8H-zinc monosulfide, ε_biax = -1.5% in the (10-10) plane / DFT (PBE) / mh* (harmonic average over directions): 0.394 m₀ / strain energy: 4.172 meV/atom / mean in-plane stress (negative in compression): -1.984 GPa [expt.: unstrained ZnS (phase not stated): hole mass = 0.59 m_e]
trigonal magnesium germanium nitride [P3m1, no. 156] / DFT (PBEsol) (remark: doubtful: the gap is so narrow that the bands may be inverted) / mh* (harmonic average over directions): 0.344 m₀
orthorhombic SiGe3O8 [Immm, no. 71] / DFT (PBE) / mh* (harmonic average over directions): 1.296 m₀
MgGe2ZrO5 [P3m1] / r2SCAN+rVV10 (remark: doubtful) / mh* (harmonic average over directions): 4.146 m₀